First-principles data

1. Sr2UAg2S5 in C2/m: MACE-MPA-0 (machine-learned potential) formation energy -1.3 eV/atom